DFT results

Q: What does r2SCAN give for interstitial argon atom at a 90° Shockley partial dislocation in silicon (Si) (space group Fd-3m, No. 227) (Burgers vector 1/6⟨112⟩, line along ⟨110⟩, glide plane (111), core structure: glide set, with the double-period reconstruction, one defect per 15.4 Å of line)?
A: The d_min(Ar–X) in bulk, X = any neighboring atom, charge state 0 is 2.55 angstrom, the Löwdin charge of Ar in the bulk, charge state 0 is 0.30 e and the defect-induced volume change upon relaxation in the bulk, charge 0 is 25.0 Å3.

Q: What does BEEF-vdW on rescaled rev-vdW-DF2 geometries give for substitutional Zn on the Ta site 3.3 Å below the N-terminated ε-TaN(10-11) surface (remark: the same calculation in rev-vdW-DF2 missed its lab check on pure metals)?
A: The reaction energy ΔE for host + Zn(s) → Zn-substituted host + Ta(s) is 3.36 eV.

Q: What does HSE06-D3(BJ) on r²SCAN+rVV10 geometries give for one Si atom on free-standing monolayer 1H-WS2 with two S vacancies, one in each face and as close as they can be (where the atom lands) (remark: bonds of the sheet break open)?
A: The calculated Γ–Γ electronic gap with 79 membrane atoms per supercell is 1.72 eV.

Task: estimate the HSE06 result for the F_O–Al_Ti complex in tetragonal strontium titanate (charge +1, spin 1/2, on the O site with 4 Sr and 2 Ti at a mean 2.49 Å, about C1 symmetry, nucleus: Ti with 6 O at 1.85 to 2.18 Å, 2.18 Å from the atom with the most spin) (remark: some of the distortion may be the host's own).
Answer: A_iso(⁴⁷Ti) 1.01 MHz, dipolar hyperfine constant T for ⁴⁷Ti (A∥ = a_iso + 2T) -0.26 MHz, nuclear quadrupole coupling constant C_Q of ⁴⁷Ti 21.7 MHz, η_Q 0.43, local spin population from Voronoi analysis -0.009 electrons and integrated d spin density inside the atomic PAW sphere -0.009 electrons

Task: estimate the RPBE//rev-vdW-DF2 result for Rh(CH2CHCH2)3* → Rh(CH2CHCH2)2(CH2CHCH)* + H* on Rh(111) already carrying 1.9 × 10¹⁴ CH2CHCH2/cm² (1.57 nm² surface supercell) (remark: the barrier may be far too high, as the path may not begin at the reactant's lowest pose; the reactant is unbound in this method, so this means little).
Answer: E_TS − E_IS, with the adsorbed reactant as initial state 0.40 eV

Q: What does r2SCAN give for a Ga atom (bonded to 4 O; 3.28 Å from the defect) at interstitial H (charge -1; as H on metal; nearest metals Ga at 1.6 Å, Zn at 1.8 Å, Ga at 2.8 Å, Ga at 2.9 Å and Ga at 3.0 Å) in amorphous phase of In-Ga-Zn-O with 1:4:1 cation stoichiometry (remark: such values missed their lab check; a learned potential made the glass; usually not the lowest form at this charge)?
A: The ⁷¹Ga C_Q is 18.6 MHz and the asymmetry parameter η of the electric field gradient tensor is 0.43.

Q: What does RPBE//rev-vdW-DF2 give for the reaction Ru(acac)2(CO)2* → Ru(acac)(CO)2* + acac* on Ru(0001) precovered with 15.7 Zn per nm² (1.59 nm² cell, acac: acetylacetonate) (remark: DFT didn't follow the whole path; the reactant is unbound in this method, so this means little)?
A: The E_TS − E_IS, with the adsorbed reactant as initial state is 1.92 eV.

Q: What does r²SCAN+rVV10 give for the reaction NH3(g) → NH2* + H* (dissociative adsorption; NH2 goes to the In rest atom and H to the In adatom) at an adatom and the nearest rest atom (bare In and bare In) on clean InN(0001)-(2×2) surface with In adatoms (surface cell area 1.30 nm²)?
A: The ΔE_ZPE of the intrinsic activation barrier (adsorbed state → TS) is -0.23 eV, the ZPE contribution to the saddle-point energy relative to the separated reactants is -0.13 eV and the ZPE(adsorbed state before reaction) − ZPE(separated reactants) is 0.10 eV.

Q: What does optB86b-vdW on r²SCAN geometries give for Os diffusion via vacancies in TiRu (space group Pm-3m, No. 221) (occupying the Ru lattice site, associated with a missing Ru atom) (remark: not checked against measurements; activation energies built on it missed their lab check)?
A: The migration barrier in all three dimensions is 4.92 eV and the energy of the highest solute–vacancy exchange transition state above the lowest-energy solute–vacancy pair is 4.92 eV.

Task: estimate the r²SCAN ΔSCF on r²SCAN+rVV10 geometries result for a C atom (in C2H6Al; bonded to 3 H and Al; one of 2 alike) of reacted AlMe3 (split into C2H6AlCl (with Cl from the slab, with no bond to the surface) and CH3 (on Si)) on Cl-terminated α-cristobalite SiO2(101) (4.9 Cl/nm²) (θ = 0.61 nm⁻²) (remark: its lab check passed, but had no case like this; other products may be lower).
Answer: C 1s binding energy (referenced to the vacuum level of the adsorbate-free surface, calibrated to one measured line) 289.02 eV

Q: What does rev-vdW-DF2//r²SCAN+rVV10 give for the etch step XeF2(g) → F (on 1 C) + XeF (on 1 C) (XeF2 breaking its Xe-F bond) on bare diamond(100)(2×1) in the symmetric-dimer configuration (1.01 nm² supercell) (remark: not checked against measurements; its electronic state is in doubt; r2SCAN+rVV10's magnetism here may be an artefact)?
A: The pre-reaction adsorption energy (negative = favorable) is -0.32 eV and the E_rxn (product minus isolated reactants) is -2.23 eV.

Q: What does r2SCAN give for a Ge dangling bond (backed by two Si and one Ge) near the interface of SiO2 on relaxed Si0.5Ge0.5(001) (0.5 Å into the Si0.5Ge0.5 from interface 2, total charge +1, reaction: Ge-H + H in a bond of the channel → bare Ge + H2) (remark: one path at one site in one model; the same calculation in HSE06 missed its lab check)?
A: The reverse energy barrier is 0.87 eV.

Q: What does optB88-vdW//rev-vdW-DF2 give for tmm adsorbed on Hf/N-terminated HfN(100) (tmm: trimethylenemethane) (remark: the same calculation in rev-vdW-DF2 missed its lab check)?
A: The E_f (vs. CH4(g), H2(g)) is 2.09 eV.

Task: estimate the r²SCAN+rVV10 result for the reaction Si-C + CH3OH → Si-OCH3 + H-C of one molecule with one Si-C bond in amorphous organosilica (SiCOH) with a quarter of its siloxane linkages replaced by Si-CH2-Si (represented by Si32C16O48H32) (at the top of the barrier for cleaving one typical 1.88 Å bond between the attacked Si center with 2 O and 2 C ligands and a leaving C connected to 2 H and 2 Si at 107, 108 and 118 degrees to that bond) (remark: the glass is a bond-switching model).
Answer: Bader charge on the attacked Si atom 3.06 e, net Bader charge on the departing C -1.34 e, Bader charge of the molecule-derived O -1.30 e and Bader charge q(H) of the transferred atom 0.50 e

Q: What does PBEsol (partly with r²SCAN force constants) + T-matrix and Boltzmann transport give for Bi_Ga in monoclinic gallium oxide (octahedral Ga site, neutral charge state, defect concentration 1 × 10²⁰ cm⁻³) (remark: the same calculation in r2SCAN missed its lab check)?
A: The mean inverse phonon lifetime at 1.5 THz from the defect mass difference alone is 3.5 ns⁻¹, the mean inverse phonon lifetime at 2 THz from the defect mass difference alone is 25 ns⁻¹, the mean inverse phonon lifetime at 3 THz from the defect mass difference alone is 90 ns⁻¹, the mean inverse phonon lifetime at 4 THz from the defect mass difference alone is 47 ns⁻¹ and the mean inverse phonon lifetime at 6 THz from the defect mass difference alone is 25 ns⁻¹.

Q: What does r²SCAN on r²SCAN+rVV10 geometries give for reacted hexafluoroacetylacetone (enol) (split into C5H2F5O2 (on Al and N) and F (on Al)) on bare (10-10) face of AlN (θ = 1.08 nm⁻²) (remark: other products may be lower)?
A: The adsorbate-induced vacuum level shift relative to the adsorbate-free surface is 0.35 eV.